Calculated properties

NiSi2 in Fm-3m was studied in r²SCAN, where its DOS near EF (about ±0.2 eV) equals 0.272 states/eV per atom and its average electron speed at the Fermi level equals 6.781 10⁵ m/s.
The (010) surface plane of WGeSi in Cmcm (t_film = 16.1 Å) was studied in WC, where its calculated band-gap energy equals 0.0 eV.
Ga incorporated on the Si sublattice (4-fold site) in MnSi2O5 in C2/c (1/8 substitution) was studied in GGA-PBEsol, where its energy of substitution equals 3.1 eV.
Within PBE+D3(BJ), HfNCl in Pmmn is found to have a heat of formation of -1.9 eV atom⁻¹.
alpha-tungsten diphosphide was studied in GGA-PBE, where its DOS near EF (about ±0.2 eV) equals 0.296 states/eV per atom.
Within HSE, Ga incorporated on the Mg sublattice in magnesium zinc selenide MgZnSe2 in P3m1 (11.1% Ga substitution) is found to have a calculated largest gap near EF of 2.099 eV, a calculated E_LUMO − E_HOMO of 0.000 eV and a max. atomic spin moment ms of 0.168 μB.
the W-Co-Mo compound W2Co3Mo3 in C2 was studied in GGA-PBEsol (remark: doubtful: the cell and its end members may not have kept one structure), where its ΔE_mix vs. P2/m WMo3 and P2/m WCo3 equals 169.7 meV atom⁻¹.
CuPt-ordered InGaSb2 in R3m was studied in LDA, where its lattice parameter a equals 4.409 Å, its c equals 21.65 Å, its crystallographic density Dx equals 5.851 g/cc, its ⟨dNN⟩ equals 2.661 Å and its shortest interatomic distance d_min equals 2.616 Å.